* Pt6PbNaO8 [Pm-3, cubic], (211) surface: GGA-PBEsol workfunction 4.89 eV
* Mo2B [I4/m, tetragonal], (100) surface: r²SCAN workfunction 4.52 eV
* Ta2ZrS6 [C2/m, monoclinic], (001) surface: r2SCAN+rVV10 workfunction 5.33 eV
* NiCrSb2 [P-3m1, trigonal], (10-10) surface: r²SCAN workfunction 4.72 eV
* Zn2Au [I4/mmm, tetragonal], (211) surface: r²SCAN workfunction 4.31 eV
* Li3BO [Immm], (013) surface: r²SCAN workfunction 1.31 eV
* Ga2Ni [Fm-3m, cubic], (111) surface, NM calculation: GGA-PBEsol workfunction 4.32 eV
* Nd3Li4Ge4 [Immm, orthorhombic], (010) surface: r²SCAN workfunction 3.28 eV
* FeMn5As4 [C2/m, monoclinic], (20-1) surface: r²SCAN workfunction 4.24 eV
* Hf3Se4 [P6_3/m, hexagonal], (11-20) surface: r²SCAN workfunction 3.94 eV
* Be2Ti4C5 [P-3m1, trigonal], (01-14) surface: r²SCAN workfunction 4.50 eV
* Cu4Se3S [P63/mmc], (10-11) surface: r2SCAN+rVV10 workfunction 5.67 eV
* CuTe2 [P-3m1, trigonal], (0001) surface: r2SCAN+rVV10 workfunction 4.99 eV
* WTaSi4 [P4/nmm, tetragonal], (103) surface: r²SCAN workfunction 4.83 eV
* CuRhLiSb [P4/nmm, tetragonal], (112) surface: GGA-PBEsol workfunction 4.08 eV
* TaDyN2 [P6_3/mmc, hexagonal], (10-10) surface: r²SCAN workfunction 3.03 eV